First-principles data

* H at the W(001)/TiN(001) coincidence interface, one solute atom per 0.80 nm², matched at 8:9 surface cells, rotated by 45°, TiN strained by -0.2% and -0.2%: r²SCAN (remark: not checked against measurements; an idealized interface, with no sites tried inside the TiN) segregation energy at the most stable site, relative to an interstitial site in bulk W (negative = favorable segregation) -1.22 eV
* N impurity in the bcc-W Σ3(110) twist GB, most stable interstitial site, one solute atom per 0.85 nm²: r²SCAN (remark: this method missed its lab check) energy of the segregated solute minus that of the solute on an interstitial site in bulk W -1.71 eV